{"compound": "reaction of adsorbed cyclo[C(CHC)CHCHCHCH] with adsorbed O to adsorbed cyclo[C(CHC)CCHCHCH] and OH on Ru(0001)", "method": "harmonic transition-state theory on r2SCAN+rVV10//rev-vdW-DF2", "remark": "the same calculation in rev-vdW-DF2 missed its lab check on barriers", "log10 of the forward rate constant in s⁻¹ (200 °C, per site at unit coverages)": -7.7, "log10 of the forward rate constant in s⁻¹ (300 °C, per site at unit coverages)": -4.1, "log10 of the forward rate constant in s⁻¹ (400 °C, per site at unit coverages)": -1.6, "log10 of the backward rate constant in s⁻¹ (300 °C, per site at unit coverages)": 7.4}
{"compound": "surface step CH₃C(O)O* + O* → CH₂C(O)O* + OH* on the (111) face of molybdenum", "method": "harmonic transition-state theory on RPBE//rev-vdW-DF2", "log10 of the forward rate constant in s⁻¹ (200 °C, per site at unit coverages)": 6.1, "log10 of the forward rate constant in s⁻¹ (300 °C, per site at unit coverages)": 7.1, "log10 of the forward rate constant in s⁻¹ (400 °C, per site at unit coverages)": 7.8, "log10 of the backward rate constant in s⁻¹ (300 °C, per site at unit coverages)": 9.9}